Simulation summary

Crystal, Symmetry, Theory, Result
Ba3IrO6, "P4/mnc, no. 128", r2SCAN shifted to the HSE06 gap, RI (long-wavelength limit) 2.27; optical dielectric constant 5.17; refractive index at a wavelength of 589 nm 2.57; birefringence in the long-wavelength limit 0.051; Δn(589 nm) 0.171; energy at which direct absorption first reaches 1 per micrometre 2.28 eV
Cs4Rb2ZnCoO5, "Cm, no. 8", r2SCAN+U shifted to the HSE06 gap, RI (long-wavelength limit) 1.84; optical dielectric constant 3.40; refractive index at a wavelength of 589 nm 1.91; birefringence in the long-wavelength limit 0.052; Δn(589 nm) 0.073; energy at which direct absorption first reaches 1 per micrometre 2.99 eV
RaMnS3, P63/mmc, r2SCAN shifted to the HSE06 gap, RI (long-wavelength limit) 3.00; optical dielectric constant 9.01; refractive index at a wavelength of 589 nm 3.62; birefringence in the long-wavelength limit 0.331; Δn(589 nm) 1.061; energy at which direct absorption first reaches 1 per micrometre 1.30 eV
RbEu2I5, "P21/c, no. 14", r2SCAN+rVV10 shifted to the HSE06 gap, RI (long-wavelength limit) 1.92; optical dielectric constant 3.69; refractive index at a wavelength of 589 nm 1.97; birefringence in the long-wavelength limit 0.002; Δn(589 nm) 0.004; Abbe number 27